First-principles data

Calculations on iron replacing aluminum in Al₂CuNi (Fm3̄m, #225) (substituted fraction x = 1/16) with PBEsol yield a substitution energy of 1.00 eV.

With PET-MAD-S 1.6 (machine-learned potential), we obtain for thallium replacing cadmium in Bi₂CdK₂Rb₂ (R3̄m, #166) (substituted fraction x = 1/4) a substitution energy of 0.67 eV.

With r²SCAN, we obtain for titanium replacing niobium (site 3 of 3) in Mo₆Nb₅Ta (C2/m, #12) (substituted fraction x = 1/10) a substitution energy of 0.19 eV.

Calculations on sodium replacing strontium in Ag₅Sr (F4̄3m, #216) (substituted fraction x = 1/4) with LAK (remark: doubtful: it includes the strain energy of another functional's geometry) yield a substitution energy of 0.69 eV.

Calculations on silver replacing magnesium (8-fold site) in AuSc₅Mg₄ (P4/mmm, #123) (substituted fraction x = 1/16) with PBEsol yield a substitution energy of -0.41 eV.

Calculations on gold replacing aluminum in AlPd₂ (Pnma, #62) (substituted fraction x = 1/8) with SevenNet-0 (machine-learned potential) yield a substitution energy of 2.09 eV.

With LDA, we obtain for lead replacing silicon in PdRuGeSi (Pmn2₁, #31) (substituted fraction x = 1/8) (remark: doubtful: it includes the strain energy of another functional's geometry) a substitution energy of 2.33 eV.

With TM, we obtain for a niobium substitutional in Ir (I4/mmm, #139) (substituted fraction x = 1/36) (remark: doubtful: it includes the strain energy of another functional's geometry) a substitution energy of -2.01 eV.

With r²SCAN, we obtain for tungsten replacing niobium in MoNb₂Zr₃N₆ (P6̄m2, #187) (substituted fraction x = 1/8) a substitution energy of 2.19 eV.

With r²SCAN, we obtain for cadmium replacing zinc in Zn₂Au₂YMg (P3̄m1, #164) (substituted fraction x = 1/12) a substitution energy of 0.38 eV.

With MS1, we obtain for gadolinium replacing yttrium in AlB2-type YB₂ (P6/mmm, #191) (substituted fraction x = 1/18) (remark: doubtful: it includes the strain energy of another functional's geometry) a substitution energy of 0.35 eV.

With PET-OMAD-S (machine-learned potential), we obtain for Mg substituting for Ag in TiAg2Al9 (P4/mmm) (1 in 8) a substitution energy of -0.02 eV.

With MS1, we obtain for lutetium replacing indium in corundum-type In₂O₃ (R3̄c, #167) (substituted fraction x = 1/12) (remark: doubtful: it includes the strain energy of another functional's geometry) a substitution energy of -4.85 eV.

Calculations on tungsten replacing chromium in NiCrCaAs₂ (I4̄m2, #119) (substituted fraction x = 1/5) with BEEF-vdW (remark: doubtful: it includes the strain energy of another functional's geometry) yield a substitution energy of 0.88 eV.

With SevenNet-l3i5 (machine-learned potential), we obtain for indium replacing palladium in Al₃Cu₂PdZr₂Sc (Amm2, #38) (substituted fraction x = 1/4) a substitution energy of 2.32 eV.

Calculations on zinc replacing gold (site 3 of 3) in SnGa₃Au₄Ca₂ (C222, #21) (substituted fraction x = 1/12) with r2SCAN+SOC (remark: doubtful: it includes the strain energy of another functional's geometry) yield a substitution energy of 0.72 eV.

Calculations on copper replacing rhodium in AuRhMg₂ (Fm3̄m, #225) (substituted fraction x = 1/8) with HSE06 yield a substitution energy of 1.10 eV.

With r²SCAN, we obtain for sodium replacing silicon in CsCl-type RuSi (Pm3̄m, #221) (substituted fraction x = 1/16) a substitution energy of 1.51 eV.

Calculations on gold replacing cobalt (site 1 of 2) in Al₄CuCo₂Ru (P4/mmm, #123) (substituted fraction x = 1/8) with PBEsol yield a substitution energy of 0.61 eV.

With LDA, we obtain for nickel replacing platinum in Zn₂PtBa₂ (C2/m, #12) (substituted fraction x = 1/6) (remark: doubtful: it includes the strain energy of another functional's geometry) a substitution energy of 1.96 eV.

With LDA, we obtain for Ir substituting for Ca in titanite-type CaGe2O5 (C2/c) (1 in 4) (remark: doubtful: it includes the strain energy of another functional's geometry) a substitution energy of 9.27 eV.

Calculations on selenium replacing bromine in AuCuRb₂Cl₂Br₄ (I4/mmm, #139) (substituted fraction x = 1/12) with PBEsol yield a substitution energy of 1.87 eV.

With PBEsol, we obtain for sodium replacing germanium in A15 V₃Ge (substituted fraction x = 1/8) a substitution energy of 6.02 eV.

With r2SCAN+SOC, we obtain for lithium replacing silver in Al₆Ag (R3̄m, #166) (substituted fraction x = 1/4) a substitution energy of -0.42 eV.